First-principles data

- SnTiCa2O6 (space group Pmm2, No. 25): SevenNet-l3i5 (machine-learned potential) E_f -2.6 eV per atom
- AlGa4N5 (space group I-4, No. 82): PW91 (remark: doubtful: it includes the strain energy of another functional's geometry) E_f -0.6 eV per atom
- GaSc3N4 (space group Fmmm, No. 69): PBEsol E_f -1.5 eV per atom
- PbSi2N4 (space group I-42d): RPBE E_f -0.1 eV per atom
- ZnCd2MgO4 (space group P3m1, No. 156): r2SCAN (remark: doubtful: it includes the strain energy of another functional's geometry) E_f -1.7 eV per atom
- AgP2SbSe6 (space group C2): r2SCAN+D3(BJ) E_f -0.2 eV per atom
- Zn7GeO8 (space group Cm, No. 8): rev-vdW-DF2 E_f -1.4 eV per atom
- ZrGeSiO6 (space group P2, No. 3): WC (remark: doubtful: it includes the strain energy of another functional's geometry) E_f -2.4 eV per atom
- Ag2YP2 (space group I4/mmm, No. 139): PBEsol E_f -0.5 eV per atom
- MnRb3F7 (space group P4/mbm, No. 127): PBE+U E_f -2.9 eV per atom
- MoOS (space group P4/nmm, No. 129): r2SCAN+rVV10 E_f -1.0 eV per atom
- Cd4CuAs3 (space group P-6m2, No. 187): PBE+D3 (remark: doubtful: it includes the strain energy of another functional's geometry) E_f 0.1 eV per atom